Calculated properties

Ca(N3)2 [Fddd] by HSE06 with spin-orbit coupling → Eg,dir − Eg (HSE06+SOC) 0.00 eV, decrease in the HSE06 bandgap on including SOC 0.00 eV
AgZn2InTe4 [I-42m, no. 121] by HSE → formation enthalpy -0.51 eV atom⁻¹
Ta3S2 [I4/mmm, no. 139] by the Boltzmann equation for a metal (on r2SCAN's electron-phonon coupling, with PBEsol's spin-orbit correction) (remark: relaxed again to a c axis 9% longer than its try's) → electron λ_mfp (300 K, r2SCAN, any SOC correction applied) 5.4 nm, phonon-limited electrical resistivity at 300 K 37.01 micro-ohm cm
ordered Ga0.25Al0.75N [Pm, no. 6] by G0W0 from r2SCAN, with spin-orbit coupling where it matters, at 300 K → valence-band density of states mass from G₀W₀ 2.64 m_e
Hf2N [P42/mnm] by r²SCAN → formation enthalpy -1.35 eV atom⁻¹
PrCuIn [P-62m] by r2SCAN+rVV10 → shear modulus of elasticity 33 GPa, elastic modulus 87 GPa
γ-boron by r²SCAN → formation enthalpy 0.03 eV atom⁻¹; vs lab value: B (amorphous): formation enthalpy = 0.9 kcal/mol, or 0.039 eV/atom (298 K, relative to crystalline beta boron)
RuP [Pnma] by r²SCAN → shear modulus of elasticity 101 GPa, elastic modulus 260 GPa